DFT results

Calculations on ordered Cd$_{0.5}$Zn$_{0.5}$S (P3m1) (P3m1 atomic arrangement with 38% mixed pairs) with Stillinger-Weber (force field) yield an average volume per atom of 22.1 Å³/atom. Calculations on ordered Sn$_{0.5625}$Si$_{0.4375}$ (Cm) with r2SCAN yield a ΔE$_f$ of 0.15 eV per atom. Calculations on ordered Si$_{0.5}$Ge$_{0.5}$ (C2/m) with PBE yield an average volume per atom of 22.1 Å³/atom. Calculations on GaAl$_{11}$ (Amm2) with PBE+D3(BJ) (remark: doubtful: it includes the strain energy of another functional's geometry) yield a ΔE$_f$ of 0.01 eV per atom.